First-principles data

* amorphous InGaZnO₄ quenched at 270 K/ps, O atom (neighbours Ga at 1.83 Å (which has 4 O), Zn at 2.07 Å (4 O), In at 2.19 Å (5 O), In at 2.40 Å (6 O)), defect-free, quenched sample 2, rearranged to a lower-energy structure, broadened by 1 eV, energy axis aligned to the experimental ZnO peak: r2SCAN with a full core hole (remark: such values missed their lab check; a learned potential made the glass) oxygen K-edge photoabsorption onset (defined by σ reaching 0.25 Mb) 532.05 eV, centroid energy of the O K-edge absorption spectrum between 528 and 548 eV 538.49 eV, photon energy of the 1st of 3 absorption maxima at the oxygen K edge 533.9 eV, O K-edge photoabsorption peak location (no. 2 of 3) 537.9 eV, energy of the 3rd of 3 peaks in the O K-edge XAS spectrum 544.3 eV